Simulation summary

- the Σ9 (5 5 11)/(1 1 13)[1-10] asymmetric tilt grain boundary in diamond-cubic Si: DFT-r2SCAN (remark: not checked against measurements; a lower structure may exist; may not be converged) interfacial work of separation 2.59 J/m^2
- monoclinic InGaZnO₄ [No. 10], (Hᵢ–Li_{Zn}) defect complex, row-ordered Ga/Zn, charge state 0: DFT-r2SCAN (remark: such values missed their lab check) ΔE_B(O 1s) w.r.t. perfect bulk (initial-state approx., 1 atom, 1.4 Å from defect center) 0.75 eV, ΔE_B(O 1s) w.r.t. perfect bulk (initial-state approx., 1 atom, 1.7 Å from defect center) -0.26 eV, O 1s binding-energy shift from the defect-free crystal in the initial-state approximation (average of 2 atoms 2.4 Å from the defect center) -0.54 eV, ΔE_B(O 1s) w.r.t. perfect bulk (initial-state approx., 1 atom, 2.6 Å from defect center) -0.05 eV, ΔE_B(O 1s) w.r.t. perfect bulk (initial-state approx., 1 atom, 3.3 Å from defect center) -0.07 eV, ΔE_B(O 1s) w.r.t. perfect bulk (initial-state approx., 1 atom, 3.4 Å from defect center) -0.06 eV
- amorphous HfO2 with 6.7 OH per nm², reaction [C6H13S]* + Hf(NMe2)4 → NMe2* + [C6H13S]Hf(NMe2)3 (Hf(NMe2)4 = tetrakis(dimethylamido)hafnium) at a full inhibitor layer of hexanethiol (bound by HexSH + OH* → C6H13S* + H2O; 4.2 per nm²), 1.19 nm² cell: HSE06-D3(BJ)//r2SCAN+rVV10 (remark: not checked against measurements; in the adsorbed product the ligand only bridges to the surface; one patch of a glass that a learned potential made) ΔE_rxn (separated reactants → adsorbed products) 1.29 eV
- gas-phase dissociative ionization e⁻ + CoCp(CO)(PH3) → Co(CO)(PH3)⁺ + Cp + 2 e⁻: PBE0-D3(BJ)//ωB97X-D3(BJ) (remark: not checked against measurements) E_th (thermochemical, 0 K) 9.25 eV
- bare W(110) surface, reaction Hf(NMe2)4 → Hf(NMe2)3* + NMe2* (Hf(NMe2)4 = tetrakis(dimethylamido)hafnium) at a full inhibitor layer of HCOOH (bound by HCOOH → CHO2* + ½ H2; 7.4 per nm²), less one molecule per cell,, lateral cell area: 1.48 nm²: r2SCAN+rVV10 (remark: the inhibitors move aside, over an unknown barrier) reacting Hf–N bond distance at the saddle point 2.29 Å, reacting N–W bond distance at the saddle point 3.42 Å
- electron-induced dipolar dissociation of gaseous C₂H into C⁻ and CH⁺, parent molecule: ethynyl radical: PBE0-D3(BJ)//ωB97X-D3(BJ) (remark: not checked against measurements) E_th (thermochemical, 0 K) 17.31 eV
- defect complex of N_O and F near the interface of amorphous Al₂O₃ on amorphous InGaZnO₄, z = 2.5 Å into amorphous InGaZnO₄, with z = 0 at interface 1: HISS (remark: one site in one model; a nearby site is lower; a lower state of another sort isn't counted; includes a wider rearrangement of the stack; not checked against measurements) binding energy with respect to atomic F (positive = exothermic binding), q = +2 → +2 3.32 eV
- OH-covered a-SiO₂ with 4.1 OH nm⁻², reaction O-SiHMe2* + H2O → O-SiMe2(OH)* + H2 (co-reactant's ligand exchange; following O-H* + SiH2Me2 → O-SiHMe2* + H2; the grafted Si is bonded to one O of the surface), 1.45 nm² slab cell: r2SCAN+rVV10 (remark: this method missed its lab check on barriers; one patch of a glass that a learned potential made) activation barrier relative to the adsorbed state 1.21 eV, transition-state energy relative to the separated reactants 0.69 eV, reverse barrier from the adsorbed products 2.07 eV
- Ba-alloyed SrTiO₃ perovskite with 1 Ba on the Sr sublattice per 4 formula units, Pm phase, (001) thin film with 0% in-plane biaxial strain: r2SCAN+rVV10 (remark: not checked against measurements; for one orientation of the dopants) O contribution to the valence band maximum 0.99, normalized projection of the CBM onto Ti atoms 0.92, normalized projection of the CBM onto O atoms 0.05
- gaseous CuI2, name: copper diiodide: ωB97M-V without VV10//ωB97X-D3(BJ) permanent dipole moment 0.00 D
- aqueous species Ga(NO₃)(H₂O)₅²⁺, octahedral, singlet, ligand bound by 1 O; ligand, in any protonation state: nitrate: ωB97M-V/SMD//B3LYP-D4 with no outer waters HOMO energy -11.174 eV, lowest virtual orbital energy ε_L (possibly a diffuse state) 0.154 eV, implicit solvation energy -1085.5 kJ mol⁻¹, electric dipole moment with respect to the center of mass 22.65 D
- beta-Si₃N₄, Sn_{Si} defect, 1E20 defects/cm3 of charge -2, Sn shifted off its lattice site (interstitial-like, adjacent vacancy), phonon scattering by carriers not included: HSE06 (partly with r2SCAN force constants) + T-matrix and Boltzmann transport (remark: the same calculation in r2SCAN missed its lab check on dopants that give free carriers; the defect's scattering is probably a little low; this method makes the pure crystal's conductivity far too high) phonon thermal conductivity normal to the c-axis at room temperature 50.9 W/(m·K), κ_ph(300 K) along c 86.8 W/(m·K)
- layered hexagonal Ga₀.₇₅Sc₀.₂₅N alloyed with La (8.33% of the cation sublattice), flat layers imposed, zero external stress, random alloy modelled by one Ga₃₂Sc₁₂La₄N₄₈ SQS: r2SCAN+rVV10 ECN(Ga) 3.8, mean bond distance of Ga to its bonded neighbours 1.990 Å, ECN(La) 4.7, mean bond distance of La to its bonded neighbours 2.350 Å, ECN(Sc) 4.4, mean bond distance of Sc to its bonded neighbours 2.125 Å
- adlayer of Me-amd on Ni/Si-terminated NiSi(010) (axes b < a < c), 1.16 nm² cell, Me-amd: N,N'-dimethylacetamidinate: rev-vdW-DF2 (remark: not checked against measurements) mean energy of formation per adspecies at a surface density of 0.9 nm⁻², relative to CH₄(g), NH₃(g) and H₂(g) 2.19 eV, mean energy of formation per adspecies at a surface density of 1.7 nm⁻², relative to CH₄(g), NH₃(g) and H₂(g) 2.33 eV, mean energy of formation per adspecies at a surface density of 2.6 nm⁻², relative to CH₄(g), NH₃(g) and H₂(g) 2.47 eV, mean energy of formation per adspecies at a surface density of 3.5 nm⁻², relative to CH₄(g), NH₃(g) and H₂(g) 2.84 eV
- oxygen vacancy near the a-SiO₂/a-InGaZnO₄ interface (model 2), distance to interface 2 = 5.7 Å, in a-SiO₂, Si coordination number 2, E_F − E_VBM(a-InGaZnO₄) = 0, μ from the O₂ molecule: DFT-HSE06 (remark: one site in one model; not checked against measurements) defect formation energy E_f for q = +2 0.60 eV, defect formation energy E_f for q = 0 5.74 eV
- gas-phase reaction MoHBr4 → MoBr3 + HBr: CCSD(T)//PBE0-D3(BJ) (remark: not checked against measurements; the program warned about an electronic state; the products need a change of spin) ΔH‡ (298 K), one step 115.9 kJ mol⁻¹